Simulation summary

Within PBEsol on HSE06 geometries, B_{C} in 3C-carborundum (#216) (3C polytype, charge +1, spin 1, about C3v symmetry, nucleus: Si with 3 C at 1.89 Å and 1 B at 1.93 Å, 1.93 Å from the atom with the most spin) (remark: the ground state is unsure) is found to have a spin density integrated over the atom's Voronoi cell of 0.009 electrons.
Within PBEsol on HSE06 geometries, the Ga_{Si}-V_{Si} complex in diamond cubic elemental silicon (charge 0, spin 1/2, about Cs symmetry, nucleus: Ga with 3 Si at 2.37 to 2.38 Å, part of the defect, 4.06 Å from the atom with the most spin) is found to have a spin density integrated over the atom's Voronoi cell of 0.008 electrons.
The V_{N}-H_{i} complex in β-trisilicon tetranitride (#176) (charge -1, spin 1/2, on the N site with 3 Si at a mean 1.74 Å, about C1 symmetry, nucleus: Si with 4 N at 1.73 to 1.74 Å, 3.08 Å from the atom with the most spin) was studied in PBEsol on HSE06 geometries (remark: this charge is never the stable one), where its spin density integrated over the atom's Voronoi cell equals 0.016 electrons.
The As_{Si}-V_{Si} complex in alpha-quartz silicon(IV) oxide (#154) (charge 0, spin 1/2, about C1 symmetry, nucleus: Si with 4 O at 1.60 to 1.69 Å, 2.44 Å from the atom with the most spin) was studied in PBEsol on HSE06 geometries, where its spin density integrated over the atom's Voronoi cell equals 0.008 electrons.
Cu_{Hf} in monoclinic hafnium(IV) oxide (charge -1, spin 1, about C1 symmetry, nucleus: Hf with 7 O at 2.03 to 2.26 Å, 3.79 Å from the atom with the most spin) was studied in r2SCAN on HSE06 geometries (remark: the ground state is unsure), where its spin density integrated over the atom's Voronoi cell equals 0.007 electrons.